DFT results

HSE06 gives Hf$_{Zr}$-F$_{O}$ in baddeleyite (ZrO$_2$) (charge 0, spin 1/2, on the O site with 3 Zr at a mean 2.09 Å, about C1 symmetry, nucleus: Zr with 7 O at 2.04 to 2.28 Å, 3.37 Å from the atom with the most spin) (remark: hardly checked against measurements for such a metal; much of the isotropic part may be the PAW potential's error; the isotropic part is numerically unsure by about 3 MHz; the orbital term is left out, and may be large; the isotropic part lacks core polarization) a ⁹¹Zr isotropic hyperfine coupling constant of 9.89 MHz.

r²SCAN on HSE06 geometries gives H$_{i}$-Y$_{Zr}$ in HfZrO$_4$ (Pc, monoclinic) (polar orthorhombic phase, Hf and Zr in alternate (001) planes, charge -1, spin 1/2, about C1 symmetry, nucleus: Zr with 7 O at 2.04 to 2.31 Å, 3.55 Å from the atom with the most spin) (remark: hardly checked against measurements for such a metal; this charge is never the stable one; much of the isotropic part may be the PAW potential's error; the isotropic part is numerically unsure by about 3 MHz; the orbital term is left out, and may be large; the isotropic part lacks core polarization; in a test radical the isotropic part was over 25% off the all-electron value) a ⁹¹Zr isotropic hyperfine coupling constant of -8.66 MHz.